DFT results

* ordered SiSe$_{0.5}$S$_{1.5}$ (Cm, monoclinic), S and Se on each other's sites, charge: 0: r2SCAN+rVV10 site-exchange energy for two neighboring atoms -0.01 eV